Computed values

* oxygen vacancy with an added hydrogen atom near the interface of orthorhombic Hf0.5Zr0.5O2(100) deposited on amorphous SiO2, 1.9 Å into the a-SiO2 from interface 1: DFT-r2SCAN (remark: one site in one model; shallow levels aren't counted; the passivant doesn't stay bonded at the defect; a nearby site is lower; a lower state of another sort isn't counted) thermodynamically stable charge state at EF = E_VBM of orthorhombic Hf0.5Zr0.5O2 3 e, stable charge state (EF at CBM of orthorhombic Hf0.5Zr0.5O2) -1 e
* H_i near the o-Hf0.5Zr0.5O2(100)/a-Al2O3 interface, 1.4 Å into the orthorhombic Hf0.5Zr0.5O2 from interface 1, bonded to 1 O + 1 Zr at charge +1, bonded to 2 Hf + 1 Zr at charge -2: DFT-r2SCAN (remark: one site in one model; shallow levels aren't counted) thermodynamically stable charge state at EF = E_VBM of orthorhombic Hf0.5Zr0.5O2 1 e, stable charge state (EF at CBM of orthorhombic Hf0.5Zr0.5O2) -1 e